DFT results

r²SCAN predicts that LaV3O9 [#20] has a c_v at 298 K of 0.544 kJ/(kg K).
r²SCAN gives MgGaRhO4 [#74] (evaluated at temperature T = 600 K) a cubic anharmonic force as a percentage of the harmonic force at classical thermal displacements of 22, a four-phonon scattering as a percentage of all scattering of heat-carrying phonons of 6 and a coherence contribution to lattice thermal conductivity in percent of 2.
r²SCAN+U gives NiGeF6 [R-3] (at 600 K) a phononic part of the thermal conductivity of 4.3 W/m·K, a lattice thermal conductivity without isotope scattering of 4.3 W/m·K, a lattice thermal conductivity including grain-boundary scattering (100 nm grains) of 3.6 W/m·K, a phonon thermal diffusivity of 1.3 mm²/s, a volumetric heat capacity at constant volume of 3.38 MJ/(m³ K) and a heat-capacity-weighted anharmonic linewidth-to-frequency ratio in percent of 4.7.
r²SCAN predicts that AuCu3-type ScIn3 [Pm-3m] has a critical temperature for superconductivity with Coulomb parameter μ* = 0.10 of 2.4 K and a critical temperature for superconductivity with Coulomb parameter μ* = 0.16 of 0.87 K.
r²SCAN gives γ-Nb4N3 [I4/mmm] a minimum niobium–nitrogen bond distance d_min of 2.15 Å.
r²SCAN gives La(BF4)3 [#176] a strongest IR peak position of 913 cm-1, an integrated IR intensity (strongest peak) of 2685 km/mol, a total intensity of the IR-active modes of 7882 km/mol and a frequency of the highest polar LO mode of 1312 cm-1.
r²SCAN gives TaNiB2 [#62] a phonon free energy F_ph(50 K) of 74 meV/atom, a phonon free energy F_ph(100 K) of 73 meV/atom, a phonon free energy F_ph(200 K) of 65 meV/atom, a phonon free energy F_ph(298 K) of 51 meV/atom, a phonon free energy F_ph(600 K) of -29 meV/atom and a phonon free energy F_ph(1000 K) of -188 meV/atom.
r²SCAN+rVV10 gives Rb2CdCl2F2 [#139] a phonon free energy F_ph(50 K) of 26 meV/atom, a phonon free energy F_ph(100 K) of 21 meV/atom, a phonon free energy F_ph(200 K) of -2 meV/atom, a phonon free energy F_ph(298 K) of -36 meV/atom, a phonon free energy F_ph(600 K) of -185 meV/atom and a phonon free energy F_ph(1000 K) of -441 meV/atom.